Calculated properties

Y4AgZnAl2 (R-3m, no. 166) by r2SCAN (remark: metallic, and in good metals electrons carry most of the heat) → B/G 1.69, P-wave velocity V_P 4.86 km s⁻¹, transverse elastic wave velocity v_t 2.80 km s⁻¹, Debye velocity 3.11 km s⁻¹, Debye characteristic temperature 322 K, minimum lattice thermal conductivity κ_min 0.71 W/(m K)
Sc4Co (I41/amd, no. 141) by r2SCAN (remark: metallic, and in good metals electrons carry most of the heat) → B/G 2.41, P-wave velocity V_P 5.27 km s⁻¹, transverse elastic wave velocity v_t 2.72 km s⁻¹, Debye velocity 3.05 km s⁻¹, Debye characteristic temperature 323 K, minimum lattice thermal conductivity κ_min 0.76 W/(m K)
Na4Al3Ge3O12Cl (P-43n) by r2SCAN → B/G 2.24, P-wave velocity V_P 5.68 km s⁻¹, transverse elastic wave velocity v_t 3.00 km s⁻¹, Debye velocity 3.36 km s⁻¹, Debye characteristic temperature 397 K, minimum lattice thermal conductivity κ_min 1.0 W/(m K)
TaW3 (Cmmm) by r2SCAN (remark: metallic, and in good metals electrons carry most of the heat) → B/G 2.23, P-wave velocity V_P 4.98 km s⁻¹, transverse elastic wave velocity v_t 2.63 km s⁻¹, Debye velocity 2.94 km s⁻¹, Debye characteristic temperature 346 K, minimum lattice thermal conductivity κ_min 0.89 W/(m K)
BaLuCo4O7 (Pna21, no. 33) by r2SCAN+U → B/G 3.01, P-wave velocity V_P 5.40 km s⁻¹, transverse elastic wave velocity v_t 2.59 km s⁻¹, Debye velocity 2.91 km s⁻¹, Debye characteristic temperature 365 K, minimum lattice thermal conductivity κ_min 1.0 W/(m K)
Ce2NCl3 (Ibam, no. 72) by r2SCAN+U → B/G 4.22, P-wave velocity V_P 3.72 km s⁻¹, transverse elastic wave velocity v_t 1.58 km s⁻¹, Debye velocity 1.78 km s⁻¹, Debye characteristic temperature 184 K, minimum lattice thermal conductivity κ_min 0.46 W/(m K)
NaMnCrF6 (P321, no. 150) by r2SCAN+U → B/G 2.64, P-wave velocity V_P 5.04 km s⁻¹, transverse elastic wave velocity v_t 2.53 km s⁻¹, Debye velocity 2.83 km s⁻¹, Debye characteristic temperature 360 K, minimum lattice thermal conductivity κ_min 1.0 W/(m K)
Mg2Ag3 (Fdd2, no. 43) by r2SCAN (remark: metallic, and in good metals electrons carry most of the heat) → B/G 2.45, P-wave velocity V_P 4.10 km s⁻¹, transverse elastic wave velocity v_t 2.11 km s⁻¹, Debye velocity 2.36 km s⁻¹, Debye characteristic temperature 269 K, minimum lattice thermal conductivity κ_min 0.68 W/(m K)
BaSr8 (C2/m, no. 12) by r2SCAN (remark: metallic, and in good metals electrons carry most of the heat) → B/G 2.17, P-wave velocity V_P 2.52 km s⁻¹, transverse elastic wave velocity v_t 1.35 km s⁻¹, Debye velocity 1.50 km s⁻¹, Debye characteristic temperature 117 K, minimum lattice thermal conductivity κ_min 0.20 W/(m K)
CaCrTeO6 (P-31c) by r2SCAN → B/G 2.05, P-wave velocity V_P 6.34 km s⁻¹, transverse elastic wave velocity v_t 3.44 km s⁻¹, Debye velocity 3.84 km s⁻¹, Debye characteristic temperature 492 K, minimum lattice thermal conductivity κ_min 1.4 W/(m K)
Co2Ta9S6 (P-62m) by r2SCAN (remark: metallic, and in good metals electrons carry most of the heat) → B/G 2.30, P-wave velocity V_P 4.53 km s⁻¹, transverse elastic wave velocity v_t 2.38 km s⁻¹, Debye velocity 2.66 km s⁻¹, Debye characteristic temperature 303 K, minimum lattice thermal conductivity κ_min 0.76 W/(m K)
Ag3BiF7 (Cm, no. 8) by r2SCAN → B/G 4.59, P-wave velocity V_P 3.23 km s⁻¹, transverse elastic wave velocity v_t 1.33 km s⁻¹, Debye velocity 1.50 km s⁻¹, Debye characteristic temperature 179 K, minimum lattice thermal conductivity κ_min 0.52 W/(m K)